Crystal & Case & Functional & Bader charge of C (ground state) [e] & Bader charge of C (with the core hole, counting its charge) [e] & Adsorbate's gain of Bader electrons with the core hole (which overstates the charge transfer) \\
\hline
Ru(0001) surface with a 1/4 ML p(2×2) oxygen adlayer in hcp hollow sites & C atom (bonded to 2 H, N and C; C-N 1.40 Å, C-C 1.52 Å; one of 3 alike) of intact adsorbed Hf(NEt2)4, at a coverage of 0.57/nm² & r2SCAN on r2SCAN+rVV10 geometries & 0.44 & -0.69 & 0.58 \\